r2SCAN run on Ag10In3 (P63/m) finished: shortest Ag–Ag distance = 2.92 angstrom, minimum Ag–In interatomic distance = 2.94 angstrom